Compound, Case, Theory, Remark, Arrhenius activation energy for product desorption into the gas phase at 250 °C [eV], log10(k_des/s⁻¹) of the gaseous product at 250 °C
amorphous HfO2 with 6.7 OH/nm², "reaction O-H* + SiH3Cl → O-SiH3* + HCl, 1.19 nm² supercell, gas pressure 10 Pa", transition-state theory on optB88-vdW//r2SCAN+rVV10, not checked against measurements; one patch of a glass that a learned potential made; other bonds change too, 0.30, 12.3
methylated a-SiO2 (SiOCH model) with 2.8 Si-CH3 and 1.4 OH per nm², "reaction OH* + PhPO3H2 → C6H6O3P* + H2O (PhPO3H2 = phenylphosphonic acid), 1.45 nm² supercell, gas pressure 10 Pa", transition-state theory on HSE06-D3(BJ)//r2SCAN+rVV10, not checked against measurements; one patch of a glass that a learned potential made; the slab may have a lower form, 0.34, 11.9